First-principles data

When C_O near the a-SiO2/a-InGaZnO4 interface (model 2) (d_int = 4.0 Å (in a-InGaZnO4, from interface #1)) is calculated with r²SCAN (remark: one site in one model; one charge is only metastable; the glass itself may hold the carrier; the same calculation in HSE06 missed its lab check), the transition level above valence band of amorphous InGaZnO4 (-1/-2) is 1.72 eV.

When near-interface W_Ga plus H in an a-Al2O3/a-InGaZnO4 stack (d_int = 0.5 Å (in a-InGaZnO4, from interface #1)) is calculated with HISS (remark: one site in one model; a metastable level in HSE06; the glass itself may hold the carrier; the passivant doesn't stay bonded at the defect; includes a wider rearrangement of the stack; the same calculation in HSE06 missed its lab check), the transition level above valence band of amorphous InGaZnO4 (+3/+2) is 3.09 eV.